Computed values

We ran DFT (r2SCAN) on MnAu6Zn8 (R-3) and found that its DOS(EF) (with SOC) is 0.32 per eV per atom.